{"compound": "C7H3O2N2Cl", "space_group": "P-1, #2", "method": "r2SCAN+rVV10", "distance to the next valence band [eV]": 0.30}
{"compound": "CdPbF6", "space_group": "P-31c, #163", "method": "r2SCAN", "electron density of states mass [m_e]": 0.61, "effective density of conduction states at 300 K [per cm³]": 1.2e+19, "distance to the next conduction band [eV]": 0.93, "hole mass [m_e]": 3.1, "hole density of states mass [m_e]": 9.2, "effective density of valence states at 300 K [per cm³]": 7e+20}
{"compound": "PuSr2KCl8", "space_group": "P2/m, #10", "method": "HSE06", "calculated band gap [eV]": 3.68}
{"compound": "KNaMoS4", "space_group": "P21/m", "method": "r2SCAN+rVV10", "energy above hull [meV/atom]": 30, "cohesive energy [eV/atom]": 3.93, "density [g/cm³]": 2.61}
{"compound": "Zn2PbCs2Te4", "space_group": "C2/m, #12", "method": "r2SCAN+rVV10", "energy above hull [meV/atom]": 13, "cohesive energy [eV/atom]": 2.83, "density [g/cm³]": 5.72, "formation energy with spin-orbit coupling [eV/atom]": -0.798}
{"compound": "EuNaP2O7", "space_group": "P2_1/c, #14", "method": "r2SCAN", "hole mass (along a) [m_e]": 1.9, "hole mass (normal to the ab plane) [m_e]": 35}
{"compound": "Zn2AgMgY4", "space_group": "R-3m, #166", "method": "r2SCAN", "calculated band gap [eV]": 0.00}
{"compound": "Cu4ScY3", "space_group": "P4/mmm, #123", "method": "r2SCAN", "interband ε2 (0.5 eV)": 63, "interband ε2 (0.75 eV)": 52, "interband ε2 (1 eV)": 31, "interband ε2 (1.25 eV)": 12, "interband ε2 (1.5 eV)": 6.9, "interband ε2 (2 eV)": 6.1}
{"compound": "Cu2TlRbI4", "space_group": "I222, #23", "method": "r2SCAN+rVV10", "hole mass (along c) [m_e]": 3.1, "hole mass (along b) [m_e]": 6.1, "hole mass (along a) [m_e]": 6.2}
{"compound": "C8H8BF2LiN2O4", "space_group": "P2_1/m, #11", "method": "r2SCAN+rVV10", "elastic constant (C11) [GPa]": 24.2, "elastic constant (C12) [GPa]": 11.6, "elastic constant (C13) [GPa]": 16.3, "elastic constant (C22) [GPa]": 27.8, "elastic constant (C23) [GPa]": 10.2, "elastic constant (C33) [GPa]": 19.6}
{"compound": "Zr7Pt3", "space_group": "P63mc", "method": "r2SCAN", "electrons per atom (filled shells, Zr 4d)": 3.0, "band centre from the Fermi level (filled shells, Zr 4d) [eV]": -1.80, "electrons per atom (filled shells, Pt 5d)": 8.8, "band centre from the Fermi level (filled shells, Pt 5d) [eV]": -4.31}
{"compound": "Y2MgCu2", "space_group": "Cmmm", "method": "r2SCAN", "reflectance (450 nm) [%]": 54, "reflectance (550 nm) [%]": 57, "reflectance (633 nm) [%]": 57, "reflectance (650 nm) [%]": 59}
{"compound": "AuCa2Ge", "space_group": "P4/mmm, #123", "method": "r2SCAN", "resistivity times mean free path along worst axis [×10⁻¹⁶ Ω m²]": 24.5}
{"compound": "Ni8CoY3", "space_group": "R-3m, #166", "method": "r2SCAN", "net magnetic moment [μB/atom]": 0.23}
{"compound": "SnPdS4", "space_group": "P2/m, #10", "method": "r2SCAN+rVV10", "volume [Å³/atom]": 20.6}
{"compound": "Cs3In2PuBr9", "space_group": "C2/m", "method": "r2SCAN+U", "states at the Fermi level [per eV per atom]": 0.19}
{"compound": "GaCs2Sb2", "space_group": "Pnma, #62", "method": "r2SCAN+rVV10", "mean Bader basin volume (Cs) [Å³]": 41.2, "mean Bader basin volume (Ga) [Å³]": 25.8, "mean Bader basin volume (Sb) [Å³]": 50.5}
{"compound": "Ag2MgGd", "space_group": "Fm-3m, #225", "method": "r2SCAN", "interband ε2 (3 eV)": 6.2, "interband ε2 (5 eV)": 7.1}
{"compound": "TcLi3O4", "space_group": "Pmmn, #59", "method": "r2SCAN", "net magnetic moment [μB/atom]": 0.00}
{"compound": "Ga2AuLiSe4", "space_group": "I-4, #82", "method": "r2SCAN", "distance to the next valence band [eV]": 0.01}
{"compound": "MoCoGa", "space_group": "I4mm", "method": "r2SCAN", "volume [Å³/atom]": 13.1}
{"compound": "OsAgNaBr6", "space_group": "P-31c, #163", "method": "r2SCAN+rVV10", "net magnetic moment [μB/atom]": 0.00}
{"compound": "AlRhVTi", "space_group": "F-43m, #216", "method": "r2SCAN", "bulk over shear modulus": 1.61, "longitudinal sound speed [km/s]": 6.95, "transverse sound speed [km/s]": 4.05, "mean sound speed [km/s]": 4.49, "Debye temperature [K]": 548, "minimum lattice thermal conductivity [W/(m K)]": 1.4}
{"compound": "WY6O12", "space_group": "R-3, #148", "method": "GW (G₀W₀@r2SCAN)", "calculated least direct gap [eV]": 5.26, "quasiparticle weight at valence top": 0.77, "quasiparticle weight at conduction bottom": 0.79, "calculated band gap with spin-orbit coupling [eV]": 5.11, "calculated least direct gap with spin-orbit coupling [eV]": 5.15}
{"compound": "Fe2Pt", "space_group": "P63/mmc", "method": "r2SCAN", "magnetisation [T]": 1.78, "spin polarisation at Fermi level [%]": -52}
{"compound": "CuGd2CsSeS3", "space_group": "Cmcm, #63", "method": "HSE06", "calculated band gap [eV]": 2.06}
{"compound": "KFrPo4", "space_group": "P4/mmm, #123", "method": "r2SCAN+rVV10", "interband ε2 (3 eV)": 0.18, "interband ε2 (5 eV)": 3.4}
{"compound": "La5BiSb4", "space_group": "Immm", "method": "r2SCAN+rVV10", "permittivity at 633 nm (ε1)": 9.3, "permittivity at 633 nm (ε2)": 9.2}
{"compound": "Al2Ra2O5", "space_group": "Ima2, #46", "method": "r2SCAN", "formation energy [eV/atom]": -2.93}
{"compound": "BaNiSi", "space_group": "Pnma", "method": "HSE06", "calculated band gap [eV]": 0.00}
{"compound": "Sc4SiSe2", "space_group": "Cmcm, #63", "method": "r2SCAN", "elastic constant (C44) [GPa]": 28.7, "elastic constant (C55) [GPa]": 43.7, "elastic constant (C66) [GPa]": 64.7}
{"compound": "C13H9N5O2", "space_group": "P-1, #2", "method": "r2SCAN+rVV10", "mean Bader charge (C) [e]": 0.20, "mean Bader charge (H) [e]": 0.10, "mean Bader charge (O) [e]": -0.49, "mean Bader charge (N) [e]": -0.51}